Compound & Symmetry & Theory & Bulk elastic modulus [GPa] \\
\hline
CsSmMnSe$_3$ & No. 63 & r2SCAN+rVV10 & 27 \\